With r2SCAN+rVV10, we obtain for a single Pd adatom on two layers of pseudomorphic Pd on Mo(110) (remark: not checked against measurements; the adatom is partly embedded, or the surface buckles under it; probably depends on the cell's size; the added element's arrangement is assumed) a hopping diffusion barrier in the easiest direction of 0.461 eV and a barrier for exchange with a surface atom of 0.988 eV.